Calculated properties

Within optB86b-vdW, a bilayer of α-In2Se3 (fourfold side down) midway between AbBcA BaAcB and AbBcA CbBaC stacking (anion positions in capital letters, lowest atomic plane first) (remark: not checked against measurements; rough, as the gap is nearly or fully closed; a layer's own planes slip at some shifts, so it may keep its form only by symmetry; sensitive to the choice of valence shells) is found to have an energy relative to AbBcA BaAcB stacking of 21.73 meV per unit cell and a d_int (distance between the layers' facing atomic planes) of 3.115 Å. A C atom (bonded to 3 H and C; 2.5 Å above the adsorbate-free surface's top heavy atom; one of 2 alike) of intact adsorbed AlEt3 on bare, unpassivated (0001) surface of the α polymorph of Al2O3 (adsorbate coverage of 0.73 per nm²) was studied in PBEsol ΔSCF on r2SCAN+rVV10 geometries (remark: its lab check passed, but had no case like this; at best metastable, as a reacted form is lower), where its C 1s BE (vs. E_vac of the adsorbate-free surface, one-point calibration to experiment) equals 290.16 eV.